Simulation summary

Within r²SCAN+U, SrZn₂MnF₈ (space group I-4) is found to have a formation energy from the elements of -3.06 eV atom⁻¹.